First-principles data

Compound  Case  Functional  Remark  Quadrupole coupling C_Q of ¹⁷O [MHz]
amorphous InGaZnO4 (cooled at 270 K/ps)  O atom (bonded to 2 In and 1 Ga; 3.86 Å from the defect) at interstitial H (charge -1; as a hydroxyl; nearest metals Zn at 2.3 Å, In at 2.5 Å, In at 2.6 Å, In at 2.7 Å and In at 2.9 Å)  HSE06 on r2SCAN geometries  such values missed their lab check; a learned potential made the glass; metals trap two of the electrons, and in HSE06 such forms are almost never as stable as charge +1  5.06